corundum (Al2O3), Si-for-Al substitution next to a Hf-for-Al substitution, charge 0, atom: Hf with 6 O at 2.02 to 2.17 Å and 1 Si at 2.52 Å, part of the defect by PBEsol ΔSCF on r²SCAN geometries (remark: such values missed their lab check, which had only other elements; the frozen core may make Hf's shifts 10 to 20% too large) => core-level Hf 4f binding-energy shift (relative to Hf on Al's site at charge +1) -2.11 eV
amorphous HfO2 film on amorphous In3GaZn2O8, Hf atom (bonded to 7 O at 2.03 to 2.22 Å; 2.1 Å from the defect's centre; 6.1 Å into the amorphous HfO2 from the other interface) at an O vacancy (charge +2; 4.4 Å into the amorphous HfO2 from the interface) in a stack by r²SCAN ΔSCF on HSE06 geometries (remark: atoms' shifts narrowly missed their lab check; one small model of the interface; includes a wider rearrangement of the stack; atoms move off their sites; the defect has rebonded away from its first site; the frozen core made Hf's shifts 21% too large in test molecules) => core-level Hf 4f binding-energy shift (relative to the same atom without the defect) 0.38 eV
monoclinic HfO2(010) sandwiched between TiN(001) electrodes with an excess of 3.7 O atoms/nm², Hf atom (bonded to 6 O at 1.99 to 2.27 Å; 3.4 Å from the defect's centre; 3.5 Å into the monoclinic HfO2(010) from the electrode's outer plane) at La on Hf's site (2.8 Å into the monoclinic HfO2(010) from the electrode's outer plane) in a stack by LAK ΔSCF on r²SCAN geometries (remark: atoms' shifts narrowly missed their lab check; one small model of the interface; the shift's zero is unsure by a few tenths of an eV; the frozen core made Hf's shifts 21% too large in test molecules) => core-level Hf 4f binding-energy shift (relative to the mean line 3 to 5.5 Å from the metal in the monoclinic HfO2(010) without the defect) -0.63 eV
m-phase HfO2(001) on an amorphous SiO2 layer, Hf atom (bonded to 5 O at 2.00 to 2.63 Å and 1 Hf at 3.24 Å; 1.7 Å from the defect's centre; 1.1 Å into the monoclinic HfO2 from the interface) at an O vacancy (charge 0; 0.7 Å into the monoclinic HfO2 from the interface) in a stack by HSE06 ΔSCF (remark: atoms' shifts narrowly missed their lab check; one small model of the interface; the frozen core made Hf's shifts 21% too large in test molecules) => core-level Hf 4f binding-energy shift (relative to the mean line inside the monoclinic HfO2 without the defect) -0.69 eV
monoclinic HfO2 (space group P21/c), Li in an interstitial position next to a La-for-Hf substitution, charge 0, atom: Hf with 7 O at 2.00 to 2.40 Å and 1 Li at 2.50 Å, 2.5 Å from the defect by PBEsol ΔSCF on r²SCAN geometries (remark: such values missed their lab check, which had only other elements; the frozen core may make Hf's shifts 10 to 20% too large) => core-level Hf 4f binding-energy shift (relative to the perfect crystal) -0.11 eV
amorphous HfO2 film on a monolayer of WSe2, Hf atom (bonded to 6 O at 2.04 to 2.29 Å; 3.4 Å from the defect's centre; 5.1 Å into the amorphous HfO2 from the interface) at interstitial H (charge +1; 6.7 Å into the amorphous HfO2 from the interface) in a stack by r²SCAN ΔSCF on HSE06+D3(BJ) geometries (remark: atoms' shifts narrowly missed their lab check; one small model of the interface; includes a wider rearrangement of the stack; the frozen core made Hf's shifts 21% too large in test molecules) => core-level Hf 4f binding-energy shift (relative to the mean line inside the amorphous HfO2 without the defect) 0.55 eV
amorphous HfO2 film on a monolayer of MoS2, Hf atom (bonded to 5 O at 2.03 to 2.27 Å and 1 S at 2.48 Å; 2.0 Å from the defect's centre; 2.2 Å into the amorphous HfO2 from the interface) at an O vacancy (charge 0; 1.1 Å into the amorphous HfO2 from the interface) in a stack by r²SCAN ΔSCF on HSE06+D3(BJ) geometries (remark: atoms' shifts narrowly missed their lab check; one small model of the interface; includes a wider rearrangement of the stack; atoms move off their sites; the frozen core made Hf's shifts 21% too large in test molecules) => core-level Hf 4f binding-energy shift (relative to the mean line inside the amorphous HfO2 without the defect) -0.14 eV
amorphous HfO2 film on a monolayer of WS2, Hf atom (bonded to 6 O at 1.93 to 2.41 Å; 2.5 Å from the defect's centre; 6.1 Å into the amorphous HfO2 from the interface) at an O vacancy (charge +2; 4.2 Å into the amorphous HfO2 from the interface) in a stack by PBEsol ΔSCF on HSE06+D3(BJ) geometries (remark: atoms' shifts narrowly missed their lab check; one small model of the interface; the frozen core made Hf's shifts 21% too large in test molecules) => core-level Hf 4f binding-energy shift (relative to the mean line inside the amorphous HfO2 without the defect) 0.42 eV, initial-state part of the Hf 4f shift (relative to the mean line inside the amorphous HfO2 without the defect) 0.39 eV, final-state (screening) part of the Hf 4f shift (relative to the mean line inside the amorphous HfO2 without the defect) 0.03 eV